Relaxed structures from a DFT study of a single Al adatom on Al(111) with Bi in a quarter of its top layer

They can include metastable forms and reference structures, such as a clean host or a free molecule. Learned potentials proposed many of the starting structures, and made any amorphous part.

A clean slab (Al60Bi4), relaxed in r2SCAN+rVV10 with the first 32 atoms held:
64
Lattice="11.284 0 0 5.642 9.7722 0 0 0 22.4" pbc="T T F"
Al 1.411 0.814 2
Al 4.232 0.814 2
Al 7.053 0.814 2
Al 9.874 0.814 2
Al 2.821 3.257 2
Al 5.642 3.257 2
Al 8.463 3.257 2
Al 11.284 3.257 2
Al 4.232 5.701 2
Al 7.053 5.701 2
Al 9.874 5.701 2
Al 12.695 5.701 2
Al 5.642 8.144 2
Al 8.463 8.144 2
Al 11.284 8.144 2
Al 14.105 8.144 2
Al 2.821 1.629 4.303
Al 5.642 1.629 4.303
Al 8.463 1.629 4.303
Al 11.284 1.629 4.303
Al 4.232 4.072 4.303
Al 7.053 4.072 4.303
Al 9.874 4.072 4.303
Al 12.695 4.072 4.303
Al 5.642 6.515 4.303
Al 8.463 6.515 4.303
Al 11.284 6.515 4.303
Al 14.105 6.515 4.303
Al 7.053 8.958 4.303
Al 9.874 8.958 4.303
Al 12.695 8.958 4.303
Al 15.515 8.958 4.303
Al 0.038 0.022 6.567
Al 2.783 0.022 6.567
Al 5.68 0.022 6.567
Al 8.425 0.022 6.567
Al 1.411 2.399 6.567
Al 4.231 2.443 6.603
Al 7.053 2.399 6.567
Al 9.873 2.443 6.603
Al 2.859 4.908 6.567
Al 5.604 4.908 6.567
Al 8.501 4.908 6.567
Al 11.246 4.908 6.567
Al 4.232 7.285 6.567
Al 7.053 7.329 6.603
Al 9.874 7.285 6.567
Al 12.695 7.329 6.603
Al 4.231 0.801 8.844
Al 9.874 0.801 8.844
Al 2.809 3.264 8.844
Al 5.654 3.264 8.844
Al 8.451 3.264 8.844
Al 11.296 3.264 8.844
Al 7.053 5.687 8.844
Al 12.695 5.687 8.844
Al 5.63 8.15 8.844
Al 8.475 8.15 8.844
Al 11.272 8.15 8.844
Al 14.117 8.15 8.844
Bi 1.411 0.814 10.056
Bi 7.053 0.814 10.056
Bi 4.232 5.701 10.056
Bi 9.874 5.701 10.056

A clean slab (Al60Bi4), relaxed in PBEsol with the first 32 atoms held:
64
Lattice="11.3542 0 0 5.6771 9.833 0 0 0 22.5393" pbc="T T F"
Al 1.419 0.819 2.012
Al 4.258 0.819 2.012
Al 7.096 0.819 2.012
Al 9.935 0.819 2.012
Al 2.839 3.278 2.012
Al 5.677 3.278 2.012
Al 8.516 3.278 2.012
Al 11.354 3.278 2.012
Al 4.258 5.736 2.012
Al 7.096 5.736 2.012
Al 9.935 5.736 2.012
Al 12.774 5.736 2.012
Al 5.677 8.194 2.012
Al 8.516 8.194 2.012
Al 11.354 8.194 2.012
Al 14.193 8.194 2.012
Al 2.838 1.639 4.33
Al 5.677 1.639 4.33
Al 8.516 1.639 4.33
Al 11.354 1.639 4.33
Al 4.258 4.097 4.33
Al 7.096 4.097 4.33
Al 9.935 4.097 4.33
Al 12.774 4.097 4.33
Al 5.677 6.555 4.33
Al 8.516 6.555 4.33
Al 11.354 6.555 4.33
Al 14.193 6.555 4.33
Al 7.096 9.014 4.33
Al 9.935 9.014 4.33
Al 12.774 9.014 4.33
Al 15.612 9.014 4.33
Al 0.043 0.025 6.607
Al 2.796 0.025 6.607
Al 5.72 0.025 6.607
Al 8.473 0.025 6.607
Al 1.419 2.409 6.607
Al 7.096 2.409 6.607
Al 4.258 2.458 6.623
Al 9.935 2.458 6.623
Al 2.881 4.941 6.607
Al 5.634 4.941 6.607
Al 8.558 4.941 6.607
Al 11.311 4.941 6.607
Al 4.258 7.325 6.607
Al 9.935 7.325 6.607
Al 7.096 7.375 6.623
Al 12.774 7.375 6.623
Al 4.258 0.808 8.881
Al 9.935 0.808 8.881
Al 2.829 3.283 8.881
Al 5.687 3.283 8.881
Al 8.506 3.283 8.881
Al 11.364 3.283 8.881
Al 7.096 5.725 8.881
Al 12.774 5.725 8.881
Al 5.667 8.2 8.881
Al 8.525 8.2 8.881
Al 11.344 8.2 8.881
Al 14.203 8.2 8.881
Bi 1.419 0.819 10.004
Bi 7.096 0.819 10.004
Bi 4.258 5.736 10.004
Bi 9.935 5.736 10.004

A clean slab (Al60Bi4), relaxed in RPBE with the first 32 atoms held:
64
Lattice="11.4993 0 0 5.7497 9.9587 0 0 0 22.8274" pbc="T T F"
Al 1.437 0.83 2.038
Al 4.312 0.83 2.038
Al 7.187 0.83 2.038
Al 10.062 0.83 2.038
Al 2.875 3.32 2.038
Al 5.75 3.32 2.038
Al 8.625 3.32 2.038
Al 11.499 3.32 2.038
Al 4.312 5.809 2.038
Al 7.187 5.809 2.038
Al 10.062 5.809 2.038
Al 12.937 5.809 2.038
Al 5.75 8.299 2.038
Al 8.624 8.299 2.038
Al 11.499 8.299 2.038
Al 14.374 8.299 2.038
Al 2.875 1.66 4.385
Al 5.75 1.66 4.385
Al 8.625 1.66 4.385
Al 11.499 1.66 4.385
Al 4.312 4.149 4.385
Al 7.187 4.149 4.385
Al 10.062 4.149 4.385
Al 12.937 4.149 4.385
Al 5.75 6.639 4.385
Al 8.624 6.639 4.385
Al 11.499 6.639 4.385
Al 14.374 6.639 4.385
Al 7.187 9.129 4.385
Al 10.062 9.129 4.385
Al 12.937 9.129 4.385
Al 15.812 9.129 4.385
Al 0.046 0.026 6.685
Al 2.829 0.026 6.685
Al 5.795 0.026 6.685
Al 8.579 0.026 6.685
Al 1.437 2.437 6.685
Al 7.187 2.437 6.685
Al 4.312 2.49 6.705
Al 10.062 2.49 6.705
Al 2.92 5.006 6.685
Al 5.704 5.006 6.685
Al 8.67 5.006 6.685
Al 11.454 5.006 6.685
Al 4.312 7.416 6.685
Al 10.062 7.416 6.685
Al 7.187 7.469 6.705
Al 12.937 7.469 6.705
Al 4.312 0.817 8.986
Al 10.062 0.817 8.986
Al 2.864 3.326 8.986
Al 5.761 3.326 8.986
Al 8.613 3.326 8.986
Al 11.51 3.326 8.986
Al 7.187 5.796 8.986
Al 12.937 5.796 8.986
Al 5.739 8.305 8.986
Al 8.636 8.305 8.986
Al 11.488 8.305 8.986
Al 14.385 8.305 8.986
Bi 1.437 0.83 10.198
Bi 7.187 0.83 10.198
Bi 4.312 5.809 10.198
Bi 10.062 5.809 10.198
